Simulation summary

We ran r²SCAN molecular dynamics on the recoil ejection of SiH from the surface of H-terminated Si(110) (one H per surface Si atom) (10.53 eV of recoil energy imparted along the outward normal to the entire SiH moiety, attached via 3 Si–Si bonds with its Si lying 1.22 Å beneath the topmost atom, 1.25 nm² simulation cell, 0 K, single run) and found that its local moment μ(SiH) (within atomic spheres, t = 76.14 fs) is 0.20 Bohr magnetons and its local moment μ(SiH) (within atomic spheres, t = 98.74 fs) is 0.23 Bohr magnetons.
When Ge on Si's site next to interstitial O in alpha-quartz SiO2 [P3221] (charge +1, spin 1/2, about C1 symmetry, nucleus: Ge with 4 O at 1.69 to 1.93 Å, part of the defect, 1.93 Å from the atom with the most spin) is calculated with DD-PBE0 on HSE06 geometries (remark: the isotropic part lacks core polarization), the ⁷³Ge Fermi contact hyperfine interaction is 3.16 MHz and the uniaxial part (A∥ − A$_{iso}$)/2 of the Ge-73 hyperfine tensor is -0.10 MHz.